Computed values

| Crystal | Space group | Method | Mean atomic volume [Å³/atom] |
|---|---|---|---|
| RuCu4 | R-3m, no. 166 | r2SCAN+rVV10 | 12 |